Simulation summary

| compound | symmetry | system | functional | result |
|---|---|---|---|---|
| TaAu | #129 | - | HISS | DOS within ~0.2 eV of E_F 0.746 states/eV per atom; mean Fermi speed 4.102 10⁵ m/s |
| Mg6LaSc | #123 | - | GGA-PBEsol | mean atomic volume 23.9 Å3/atom |
| 1T-NbTe2 | - | - | optB88-vdW | DOS within ~0.2 eV of E_F 0.722 states/eV per atom; mean Fermi speed 3.925 10⁵ m/s |
| 2H-SnS2 | - | +1.6% strain applied along the [11-20] axis | r2SCAN+D3(BJ) | strain averaged over the two transverse directions -0.430 % |